formula; symmetry; case; measured; functional; remark; result
AuCs3PRb2Sb; R3m; -; -; DFT-r2SCAN; -; hole effective mass (harmonic mean over directions) 1.040 m0
Cu4ScYZr6; Pmm2; -; -; DFT-HSE06; -; calculated band gap 0.00 eV
Pb4SnS2Se3; R-3m; -; -; PBE0; -; calculated lowest direct band-gap energy E_dir 1.068 eV
Cd3S2Se; P63mc; -; -; DFT-PBEsol; -; volume 25.9 Å³ per atom
Cd6SnSiNF; F-43m; -; -; DFT (LDA); without LO-TO splitting; maximum zone-center phonon frequency (no LO-TO splitting) 399 cm^-1
alpha-elemental iron; -; -0.8% uniaxial strain parallel to [111]; unstrained Fe (bcc, Im-3m): saturation moment per atom 2.2 μB; DFT-PBEsol; -; net magnetic moment μ 2.09 μB per atom
Ru2S6Sr; P-31m; -; -; DFT-r2SCAN; -; volume 19.0 Å³ per atom
BaPb2SeTe2; Immm; -; -; DFT-PBEsol; -; formation energy -0.89 eV atom⁻¹